{"compound": "scandium gallium antimonide Sc10Ga3Sb3", "space_group": "P-62m", "system": "neutral Sc_Sb, 32-atom supercell, elemental reference states", "method": "hybrid DFT (HSE06)", "remark": "doubtful: it includes the strain energy of another functional's geometry", "formation energy [eV]": 4.10}
{"compound": "PdAuAgIn", "space_group": "I-4m2", "system": "Cd substituting for Pd, 20% Cd", "method": "SG4", "N(E) within ~0.4 eV of EF [states/eV per atom]": 0.337}
{"compound": "TiSn3S3Se5", "space_group": "Pm", "system": "ultrathin sheet, layer number N = 1", "method": "HSE06+D3", "calculated direct gap Eg,dir [eV]": 1.032}
{"compound": "intermetallic Ca3In3Sn2", "space_group": "Cmcm", "system": "(0 0 1) facet, 16.3 Å thick", "method": "DFT (PBEsol)", "electron work function [eV]": 3.94}
{"compound": "intermetallic Ta2Mo9", "space_group": "P-1", "method": "PET-MAD-S 1.6 (machine-learned potential)", "remark": "without LO-TO splitting", "highest-frequency Γ mode without LO–TO splitting [cm-1]": 226}
{"compound": "SiTe", "space_group": "R-3m", "system": "Ni_Si, 1 out of 14", "method": "DFT (LDA)", "N(E) within ~0.4 eV of EF [states/eV per atom]": 0.310}
{"compound": "HfGe", "space_group": "Cmcm", "system": "(001) surface, 9.6 Å film", "method": "DFT (PBEsol)", "electron work function [eV]": 3.67}
{"compound": "barium zinc oxide BaZnO2", "space_group": "Pnma", "system": "(1 0 0) facet, 14.9 Å thick", "method": "r²SCAN+SOC", "remark": "doubtful: it includes the strain energy of another functional's geometry", "γ_surf [J m⁻²]": 1.05}
{"compound": "Nb5WC3", "space_group": "P3m1", "system": "V substituting for W, 1 in 4", "method": "BEEF-vdW", "N(E) within ~0.4 eV of EF [states/eV per atom]": 0.464}
{"compound": "rock-salt PbTe", "space_group": "Fm-3m", "system": "Er substituting for Pb, 1 in 16", "method": "HLE16", "remark": "doubtful", "total spin moment ms of the cell [μ_B]": 2, "highest spin moment of any atom [μ_B]": 1.937}
{"compound": "niobium aluminum boride Nb9AlB17", "space_group": "C2/m", "system": "near pair", "method": "DFT (r2SCAN)", "shortest Al···Al pair distance d_min [angstrom]": 2.185}
{"compound": "intermetallic Ti3NbMo2Al4", "space_group": "P1", "method": "MS-B86bl", "remark": "doubtful: it includes the strain energy of another functional's geometry", "mixing energy relative to Ti2MoAl2 and Nb2MoAl2 in the C2/m structure [meV atom⁻¹]": 2.464}